the reaction Co(iPr-amd)2* → Co(CH3CH(CH3)NC(CH2)NCH(CH3)CH3)(iPr-amd)* + H* on Si-terminated CoSi2(111) precovered with 16.1 Si per nm², 1.49 nm² cell, iPr-amd: N,N'-diisopropylacetamidinate | harmonic transition-state theory on rev-vdW-DF2 (remark: this method missed its lab check on clean surfaces' barriers; may be too fast, as any rise to the separated fragments isn't counted) | log10(k_1/s⁻¹), forward step, T = 200 °C: 2.6 | log10(k_1/s⁻¹), forward step, T = 300 °C: 4.5 | log10(k_1/s⁻¹), forward step, T = 400 °C: 5.8 | log₁₀ of the surface reaction probability per collision from the gas phase at 300 °C: -2.6
gas-phase dissociative electron attachment e⁻ + CoCp(CO)(SMe2) → CoCp(CO)⁻ + Me2S | B2GP-PLYP-D3(BJ)//ωB97X-D3(BJ) (remark: not checked against measurements; the double hybrid and the other functionals disagree; a ground state's spin is unsure) | 0 K thermochemical limit for the reaction: 1.30 eV